First-principles data

Calculations on a nanosheet of AgNCO (space group P2<sub>1</sub>/m) (1 layer) with r2SCAN+D3(BJ) yield an electron affinity of 4.07 eV. With PBEsol+DMFT, we obtain for ScZrCo<sub>2</sub> (space group Fm-3m) a largest local d moment surviving at long times in the paramagnet of 0.349 μB, a maximum short-time (τ = 0) d-shell moment of 1.449 μB and a QP mass enhancement of 1.587.